Computed values

At the MACE-MPA-0 (machine-learned potential) level, MgScTi4Ni6 (#139) (-2.4% [110] uniaxial strain, lateral dimensions fixed) shows an E_strain of 3.909 meV/atom and a uniaxial normal stress (compression negative) of -3.701 GPa.